Computed values

1. YAu$_6$Al [C2/m, No. 12], (010) surface, 10.8 Å slab: GGA-PBEsol surface energy per unit area 1.18 J m⁻²